## GaSb (space group F4̄3m), substitutional C on the Sb site at the Ga-core 90° Shockley partial, Burgers vector 1/6⟨112⟩, line along ⟨110⟩, glide plane (111), core structure: glide set, with the double-period reconstruction, one defect per 17.3 Å of line
r2SCAN meta-GGA results
distance from C to its nearest atom (at the core, charge -1): 2.02 Å
Löwdin charge of C (at the core, charge -1): -0.72 e
distance of its best site from the core's centre (charge -1): 4.6 Å
excess Voronoi volume of its best site in the clean core (charge -1): -3.3 %